Simulation summary

We ran rVV10 on NaNbS2 (space group P63/mmc) and found that its wavenumber of the lowest-lying optical phonon at the Brillouin zone centre (negative if imaginary) is 56.34 1/cm.